r2SCAN+rVV10 run on C12H8N2NaO8P (space group P-1) finished: layer thickness between outermost atomic planes = 10.14 Å, interlayer d-spacing of the bulk = 9.97 Å, minimum interlayer atom–atom distance = 2.29 Å
r2SCAN+rVV10 run on SnSiSe3 (space group P2_1/c) finished: layer thickness between outermost atomic planes = 7.41 Å, interlayer d-spacing of the bulk = 7.22 Å, minimum interlayer atom–atom distance = 3.74 Å